DFT results

γ-Be₂(BO₃)F was studied in HSE06, where its computed VBM–CBM gap equals 8.22 eV.
Within HSE06, magnesite (MgCO3) (R-3c) is found to have a computed VBM–CBM gap of 7.09 eV.
BeSiP2 (C222) was studied in GW (G0W0 from r²SCAN), where its computed VBM–CBM gap equals 2.07 eV.
Within HSE06, L21 Fe₂TaGa is found to have a computed VBM–CBM gap of 0.00 eV.
Within r2SCAN, Cs₃Li₂ScCl₂F₆ (No. 164) is found to have a computed VBM–CBM gap of 5.89 eV.
Within r2SCAN, TiCrTc2 (Fm-3m) is found to have a computed VBM–CBM gap of 0.00 eV.
Na₂CaTa₂Nb₂O₈ (No. 57) was studied in HSE06, where its computed VBM–CBM gap equals 2.22 eV.
KNbMo2Si6N12 (P63/mcm) was studied in HSE06, where its computed VBM–CBM gap equals 2.32 eV.